First-principles data

| crystal | symmetry | method | energy width of the hyperbolic regime [eV] | C* (CIE L*C*h) | L* | red–green coordinate a* | b* value | minimum ħω_p over polarizations [eV] |
|---|---|---|---|---|---|---|---|---|
| Ca₇Sb₃O₂ | I4/mmm, No. 139 | r²SCAN | 0.09 | 14 | 55 | -1 | -13 | 0.89 |
| Hf₃GaN | Cmcm, No. 63 | r²SCAN | 0.00 | 4 | 74.6 | 0.00 | 4 | 2.42 |